| Formula | Case | Functional | Remark | Energy above the polar Pca2_1 film [meV per formula unit] |
|---|---|---|---|---|
| monoclinic (P21/c) HfO2 with Sn on 6.25% of the cation sites | clamped to the polar phase's (001) plane at +2% biaxial strain, in its own lowest orientation, one quasi-random Hf30Sn2O64 cell | r2SCAN+rVV10 | not checked against measurements | -70.7 |
| monoclinic (P21/c) HfO2 with uncompensated vacancies on 3.12% of the O sites | clamped to the polar phase's (111) plane at 0% biaxial strain, in its own lowest orientation, Hf32O62 cell | PBEsol | not checked against measurements; the monoclinic phase is strongly distorted | 41.5 |
| antipolar orthorhombic (Pbca) ZrO2 doped with 6.25 cat.% In, charge-compensated by oxygen vacancies on 1.56% of the O sites | clamped to the polar phase's (001) plane at +2% biaxial strain, in its own lowest orientation, one quasi-random Zr30In2O63 cell | LDA | not checked against measurements | -21.5 |
| lutetium-doped HfO2 in the polar Pca2_1 phase, Lu on 6.25% of cation sites with compensating V_O on 1.56% of O sites | clamped to the polar phase's (111) plane at 0% biaxial strain, in its own lowest orientation, one quasi-random Hf30Lu2O63 cell | HSE06 on r2SCAN+rVV10 geometries | not checked against measurements | 0.0 |
| antipolar orthorhombic (Pbca) Hf0.5Zr0.5O2 doped with 3.12 cat.% Be, charge-compensated by oxygen vacancies on 1.56% of the O sites | clamped to the polar phase's (001) plane at 0% biaxial strain, in its own lowest orientation, one quasi-random Zr16Hf15BeO63 cell | LDA | not checked against measurements | -6.8 |
| monoclinic (P21/c) HfO2 with Gd on 6.25% of the cation sites and compensating vacancies on 1.56% of the O sites | clamped to the polar phase's (111) plane at -2% biaxial strain, in its own lowest orientation, one quasi-random Hf30Gd2O63 cell | HSE06 on r2SCAN+rVV10 geometries | not checked against measurements; the monoclinic phase is strongly distorted | -28.0 |
| polar orthorhombic (Pca21) Hf0.5Zr0.5O2 with Ce on 12.5% of the cation sites | clamped to the polar phase's (001) plane at 0% biaxial strain, in its own lowest orientation, one quasi-random Hf14Zr14Ce4O64 cell | HSE06 on r2SCAN+rVV10 geometries | not checked against measurements | 0.0 |
| antipolar orthorhombic (Pbca) ZrO2 doped with 12.5 cat.% Y, charge-compensated by oxygen vacancies on 3.12% of the O sites | clamped to the polar phase's (111) plane at +2% biaxial strain, in its own lowest orientation, one quasi-random Zr28Y4O62 cell | r2SCAN+rVV10 | not checked against measurements; the polar phase is strongly distorted; a more distorted form of the stress-free polar phase is lower | -25.2 |
| antipolar orthorhombic (Pbca) HfO2 doped with 12.5 cat.% Gd, charge-compensated by oxygen vacancies on 3.12% of the O sites | clamped to the polar phase's (111) plane at +2% biaxial strain, in its own lowest orientation, one quasi-random Hf28Gd4O62 cell | LDA | not checked against measurements | -10.3 |
| monoclinic P21/c ZrO2 with 6.25% cation-site La doping and 1.56% of O sites vacant for charge compensation | clamped to the polar phase's (001) plane at +3% biaxial strain, in its own lowest orientation, one quasi-random Zr30La2O63 cell | r2SCAN+rVV10 | not checked against measurements | -64.1 |
| monoclinic P21/c Hf0.5Zr0.5O2 with 3.12% cation-site Mg doping and 1.56% of O sites vacant for charge compensation | clamped to the polar phase's (001) plane at +3% biaxial strain, in its own lowest orientation, one quasi-random Zr16Hf15MgO63 cell | PBEsol | not checked against measurements | -116.3 |
| antipolar orthorhombic (Pbca) ZrO2 with Nd on 6.25% of the cation sites and compensating vacancies on 1.56% of the O sites | clamped to the polar phase's (111) plane at 0% biaxial strain, in its own lowest orientation, one quasi-random Zr30Nd2O63 cell | LDA | not checked against measurements | -7.4 |
| tetragonal (P42/nmc) Hf0.5Zr0.5O2:Lu with Lu at a cation-site fraction of 6.25% and compensating V_O at an O-site fraction of 1.56% | clamped to the polar phase's (001) plane at -2% biaxial strain, in its own lowest orientation, one quasi-random Hf15Zr15Lu2O63 cell | HSE06 on r2SCAN+rVV10 geometries | the same calculation in r2SCAN+rVV10 missed its lab check | 14.4 |
| antipolar orthorhombic Pbca Hf0.5Zr0.5O2 | clamped to the polar phase's (101) plane at +3% biaxial strain, in its own lowest orientation, one quasi-random Hf16Zr16O64 cell | r2SCAN | not checked against measurements | 2.1 |
| polar orthorhombic (Pca21) ZrO2 with Ti on 12.5% of the cation sites | clamped to the polar phase's (111) plane at -2% biaxial strain, in its own lowest orientation, one quasi-random Zr28Ti4O64 cell | r2SCAN+rVV10 | not checked against measurements | -0.4 |
| monoclinic (P21/c) HfO2 with Ba on 6.25% of the cation sites and compensating vacancies on 3.12% of the O sites | clamped to the polar phase's (111) plane at +2% biaxial strain, in its own lowest orientation, one quasi-random Hf30Ba2O62 cell | PBEsol | not checked against measurements; the monoclinic phase is strongly distorted | 24.6 |